Task: estimate the SevenNet-0 (machine-learned potential) result for Mo₈Co (I4/mmm).
Answer: formation energy 0.0 eV per atom

Q: What does r2SCAN+D3(BJ) give for C4H8N2O4 (C2/m)?
A: The formation energy is -0.6 eV per atom.